single Cu self-adatom on Cu(100) under 1.5% biaxial compression / transition-state theory on RPBE with r2SCAN+rVV10's prefactor (remark: not checked against measurements; the prefactor is assumed, and may be tenfold off) / kex per path, adatom ↔ surface atom (T = 25 °C): 0.0025 s⁻¹ / kex per path, adatom ↔ surface atom (T = 100 °C): 2.8 s⁻¹ / kex per path, adatom ↔ surface atom (T = 250 °C): 8200 s⁻¹ / kex per path, adatom ↔ surface atom (T = 400 °C): 690000 s⁻¹
single Co adatom on Mo(110) with Ni in a quarter of its top layer / transition-state theory on PBEsol with r2SCAN+rVV10's prefactor (remark: not checked against measurements; the added element's arrangement is assumed; the prefactor is assumed, and may be tenfold off) / kex per path, adatom ↔ surface atom (T = 25 °C): 5.6 s⁻¹ / kex per path, adatom ↔ surface atom (T = 100 °C): 1400 s⁻¹ / kex per path, adatom ↔ surface atom (T = 250 °C): 780000 s⁻¹ / kex per path, adatom ↔ surface atom (T = 400 °C): 2.6e+07 s⁻¹
Ru(10-10) with a single Ru adatom / transition-state theory on RPBE with PBEsol's prefactor (remark: the same calculation in r2SCAN+rVV10 missed its lab check on barriers; the program warned about an electronic state; functionals disagree on its spin; the slab's magnetism may be an artefact; the prefactor is assumed, and may be tenfold off) / kex per path, adatom ↔ surface atom (T = 25 °C): 3.8e-16 s⁻¹ / kex per path, adatom ↔ surface atom (T = 100 °C): 1.9e-10 s⁻¹ / kex per path, adatom ↔ surface atom (T = 250 °C): 0.00058 s⁻¹ / kex per path, adatom ↔ surface atom (T = 400 °C): 2.3 s⁻¹
a single Ir adatom on Ta(100) / transition-state theory on r2SCAN+rVV10 (remark: this method missed its lab check on barriers; the prefactor is assumed, and may be tenfold off) / kex per path, adatom ↔ surface atom (T = 25 °C): 1.1e-22 s⁻¹ / kex per path, adatom ↔ surface atom (T = 100 °C): 8.5e-16 s⁻¹ / kex per path, adatom ↔ surface atom (T = 250 °C): 6.4e-08 s⁻¹ / kex per path, adatom ↔ surface atom (T = 400 °C): 0.0015 s⁻¹
one Ir adatom on Ir(111) with substitutional Cu at x = 0.25 in the first atomic layer / transition-state theory on RPBE with r2SCAN+rVV10's prefactor (remark: not checked against measurements; the added element's arrangement is assumed; the prefactor is assumed, and may be tenfold off) / kex per path, adatom ↔ surface atom (T = 25 °C): 3e-08 s⁻¹ / kex per path, adatom ↔ surface atom (T = 100 °C): 0.00031 s⁻¹ / kex per path, adatom ↔ surface atom (T = 250 °C): 12 s⁻¹ / kex per path, adatom ↔ surface atom (T = 400 °C): 4100 s⁻¹
single Mo adatom on Co(0001) with Ge in a quarter of its top layer / transition-state theory on RPBE (remark: not checked against measurements; functionals disagree on its spin; the added element's arrangement is assumed; the prefactor is assumed, and may be tenfold off) / kex per path, adatom ↔ surface atom (T = 25 °C): 7.5 s⁻¹ / kex per path, adatom ↔ surface atom (T = 100 °C): 1500 s⁻¹ / kex per path, adatom ↔ surface atom (T = 250 °C): 650000 s⁻¹ / kex per path, adatom ↔ surface atom (T = 400 °C): 1.9e+07 s⁻¹
a single Pt adatom on Pt(100) / transition-state theory on PBEsol with r2SCAN+rVV10's prefactor (remark: the same calculation in r2SCAN+rVV10 missed its lab check on barriers; the prefactor is assumed, and may be tenfold off) / kex per path, adatom ↔ surface atom (T = 25 °C): 36000 s⁻¹ / kex per path, adatom ↔ surface atom (T = 100 °C): 1.3e+06 s⁻¹ / kex per path, adatom ↔ surface atom (T = 250 °C): 7.9e+07 s⁻¹ / kex per path, adatom ↔ surface atom (T = 400 °C): 7.7e+08 s⁻¹
a single Ru adatom on Ti(0001) under 3% of biaxial tension / transition-state theory on RPBE with PBEsol's prefactor (remark: not checked against measurements; the prefactor is assumed, and may be tenfold off) / kex per path, adatom ↔ surface atom (T = 25 °C): 1.7e-07 s⁻¹ / kex per path, adatom ↔ surface atom (T = 100 °C): 0.0012 s⁻¹ / kex per path, adatom ↔ surface atom (T = 250 °C): 30 s⁻¹ / kex per path, adatom ↔ surface atom (T = 400 °C): 8100 s⁻¹